Simulation summary

1. diffusion of the interstitial Cu along the Σ5 (210)[001] symmetric tilt grain boundary in rock-salt ZrN: DFT-r2SCAN (remark: not checked against measurements) defect formation energy at the boundary minus that of the same defect in bulk ZrN -7.55 eV
2. clean TiN(100) surface after addition of 2.8 Cl/nm², recoil ejection of TiCl from the surface, kick along the outward normal to the group TiCl as a whole, which has 5 Ti-N bonds to the surface and whose Ti lies 2.31 Å below the highest atom, 0.71 nm² cell at 0 K: RPBE on r²SCAN geometries (remark: not checked against measurements) energy required to fully detach neutral TiCl without re-optimisation of either fragment 7.40 eV
3. monoclinic ZrO2(010) sandwiched between TiN(001) electrodes with an excess of 5.5 O atoms/nm², O atom (bonded to 2 Zr at 1.91 to 2.05 Å with an angle of 139°; 1.6 Å from the defect's centre; 2.6 Å into the monoclinic ZrO2(010) from the electrode's outer plane) at an O vacancy (4.2 Å into the monoclinic ZrO2(010) from the electrode's outer plane) in a stack: PBEsol ΔSCF on r²SCAN geometries (remark: atoms' shifts narrowly missed their lab check; one small model of the interface) O 1s CLS vs. the same atom with the defect absent 0.48 eV, O 1s binding-energy shift excluding final-state screening, vs. the same atom with no defect 0.22 eV, final-state term of ΔEB(O 1s) relative to the same atom in the defect-free model 0.26 eV
4. Ga dangling bond back-bonded to three N atoms near the interface of SiO2 on the polar faces of GaN, 0.7 Å into the GaN from interface 1, the Ga face, (0001), of GaN against SiO2, total charge 0, reaction: Ga• + NH3 → Ga-NH2 + H: LC-ωPBE (remark: one path at one site in one model; the dangling bond's spin starts on another atom; the released atom ends up bonded, not free; only one step of a longer route, starting from an intermediate; not checked against measurements) Ea,fwd 1.51 eV, backward barrier 0.38 eV, ΔE_rxn 1.13 eV
5. RuTi (Pm-3m, No. 221), vacancy-mediated migration of Li, on Ru's site, paired with a vacancy of Ru: RPBE on r²SCAN geometries (remark: the same calculation in r2SCAN missed its lab check; an upper bound) activation energy for diffusion with a frozen-in vacancy concentration 3.85 eV
6. amorphous mixed oxide of indium, gallium and zinc in the atomic proportions 3:2:1, metal with a share of the trapped electrons at an O vacancy holding one H (charge -1; with two electrons trapped on metals): LAK on r²SCAN geometries (remark: such values missed their lab check; a learned potential made the glass; most sites may ionize in a larger cell; some sites include a lasting rearrangement of the glass; most sites are probably less stable than at charge +1) ⁷¹Ga QCC magnitude (C_Q), avg. of 18 sites where the metal is Ga 24.2 MHz, magnitude of the weakest ⁷¹Ga NMR quadrupolar coupling C_Q among 18 such Ga sites 5.8 MHz, absolute ⁷¹Ga C_Q (highest of 18 sites where that metal is Ga) 49.2 MHz, SD (1σ) of absolute ⁷¹Ga C_Q values (18 Ga sites) 11.7 MHz, mean absolute quadrupolar coupling constant C_Q (e²qQ/h) of ⁷¹Ga over the 13 sites with 3 O neighbours 25.3 MHz, mean absolute quadrupolar coupling constant C_Q (e²qQ/h) of ⁷¹Ga over the 3 sites with 4 O neighbours 11.7 MHz
7. adsorbate-free Al(111), Hf atom (bonded to 3 N and 5 C) of intact adsorbed HfCp(NMe2)3, coverage 0.91 per nm²: r²SCAN ΔSCF on r²SCAN+rVV10 geometries (remark: not checked against measurements; less sure for a transition metal in a compound) initial-state part of the Hf 4f7/2 shift (relative to Hf bonded to 3 N and 5 C in gaseous HfCp(NMe2)3, after adding the adsorbate-free surface's work function) 2.05 eV
8. a-InGaZnO4 surface at a coverage of 6.9 OH/nm², band of the bend of OH bonded to two Zn (the lower in wavenumber of 2 such; one mode per cell) at the reacting site after the step O-AlCl2* + H2O → O-AlCl(OH)* + HCl (earlier: AlCl3 monomer binds at O-H and loses Cl as HCl), 1.2 nm² cell: rev-vdW-DF2 (remark: not checked against measurements; one small patch, and a learned potential made the glass; the product may have lower forms) IR intensity per cell with the field normal to the surface 2.8 km/mol